DFT results

Formula; Space group; Case; Functional; Surface energy per unit area [J/m²]
Cr5B2P; I4/mcm; (001) surface, ending in half a plane of P over 2 Cr; r²SCAN; 2.1
Co3AsO8; C2/m; (20-1) face, terminated by half a layer of Co over 4 O; r2SCAN+U; 1.3
LiGe2N3; Cmc21; (100) face, terminated by N over Ge; r²SCAN; 2.3
NiSc7Br12; R-3; (10-10) face, terminated by Br over Br, Br, Sc, Br, Sc, Br, ScBr and NiSc; r2SCAN+rVV10; 0.3
BaOs2P2; I4/mmm; (101) face, terminated by P over Os; r²SCAN; 1.6
TaW7; Im-3m; (100) face, terminated by half a layer of W over TaW3; r²SCAN; 4.2
Na2SO4·8H2O; P-1; (111) face, terminated by half a layer of O2H2 over NaH2; r2SCAN+rVV10; 0.4
Pt2B; Pnnm; (100) face, terminated by half a layer of Pt over B; r²SCAN; 1.9